formula  space group  theory  result
NaBa7Pt  I4mm  DFT-r2SCAN  formation energy from the elements -0.24 eV atom⁻¹
Hf2Cl7  C2  r²SCAN+rVV10  mean atomic volume 27.3 Å^3/atom
KAuSe  Cmcm  HSE06, of the electrons alone, at long wavelengths  Δn 0.496; index of refraction 2.060
Rb2Pd2TlBi  Pm  DFT-PBEsol  formation energy from the elements -0.27 eV atom⁻¹